First-principles data

## TiPtS2Se2 [P-3m1, #164]
rev-vdW-DF2 results
density of states within about 0.4 eV of the Fermi level: 0.224 states/eV per atom

## Y3BiO4SeS [Amm2, #38]
GGA-PBEsol results
volume: 17.0 Å³/atom

## TiSiC2 [P63mc, #186], point defect Zr(Ti), 1 of 8 replaced
SCAN results
remark: doubtful: it includes the strain energy of another functional's geometry
substitution energy: 0.60 eV

## GaAlGeO5 [Pc, #7], point defect Sn(Ga) (6-fold site), 1 of 4 replaced
GGA-PBE results
substitution energy: 2.35 eV

## Al4PAs2Sb [Cmmm, #65]
PET-OMat-S (machine-learned potential) results
shear modulus (Hill average): 32.14 GPa
Young's modulus (Hill average): 84.52 GPa
highest zone-centre vibration of the computed cell: 316.2 cm⁻¹
Poisson's ratio (Hill average): 0.315
longitudinal speed of sound in a polycrystal: 5.188 km/s
transverse speed of sound in a polycrystal: 2.696 km/s

## Ta2W2Se7Te [Cm]
PBE+D3(BJ) results
energy of formation: -0.61 eV/atom

## Sn6C5Ge [P3m1, #156], point defect N(C) (site 2 of 5), 20% N doping
RPBE results
remark: doubtful: the average over energy may be far from the value at the Fermi level itself, and can even change the other way
density of states within about 0.4 eV of the Fermi level: 0.282 states/eV per atom

## Hf3ZrO8 [P1, #1]
MACE-MPA-0 (machine-learned potential) results
shear modulus (Hill average): 100.4 GPa
Young's modulus (Hill average): 258.6 GPa
highest zone-centre vibration of the computed cell: 693.6 cm⁻¹
energy of mixing from HfO2 and ZrO2 in the Pca21 structure: 1.616 meV/atom
Poisson's ratio (Hill average): 0.287
longitudinal speed of sound in a polycrystal: 6.060 km/s